1. copper strontium tin selenide (SrCu2SnSe4) (I222): r²SCAN+rVV10 electron mass (along c) 0.40 m_e, electron mass (along a) 0.44 m_e, electron mass (along b) 0.61 m_e
2. NpTaO4 (P2/c): r2SCAN electron mass (at 10° from c) 1.4 m_e, electron mass (at 10° from the normal to the bc plane) 3.2 m_e, electron mass (along b) 12 m_e